DFT results

Calculations on L10 TaIr (110) (slab thickness = 8.1 Å) with HSE06 (remark: doubtful: it includes the strain energy of another functional's geometry) yield a surface energy of 3.32 J/m2.

With r2SCAN+rVV10, we obtain for a neutral K vacancy (next to 1 Cl and 5 H) in K4H3Cl (space group Cmmm) (48-atom cell) a net spin moment of the cell of 1 μB and a largest spin moment on one atom of 0.145 μB.

With revM06, we obtain for Na2CaSnBr6 (space group R3, #146) a calculated widest gap near the Fermi level of 5.829 eV and a calculated gap between filled and empty levels of 5.829 eV.

With PBEsol, we obtain for HfPd9Bi2 (space group P4/mmm, #123) a density of states within about 0.4 eV of the Fermi level of 0.470 states/eV per atom.